| formula | space group | functional | G_VRH [GPa] | Young's modulus E in the Hill approximation [GPa] | νH | Vickers hardness (empirical model) [GPa] | speed of sound (longitudinal, polycrystalline) [km/s] | transverse elastic wave velocity in the polycrystal [km/s] |
|---|---|---|---|---|---|---|---|---|
| InGa2As2Sb | Imm2 | DFT (PBEsol) | 31.56 | 80.30 | 0.272 | 4.765 | 4.279 | 2.393 |